Computed values

Compound  Symmetry  Method  vL (polycrystal) [km s⁻¹]  S-wave velocity of the polycrystalline material [km s⁻¹]  Debye temperature from elastic constants [K]
VCr2Sn  Fm-3m  SevenNet-0 (machine-learned potential)  4.890  0.953  134.2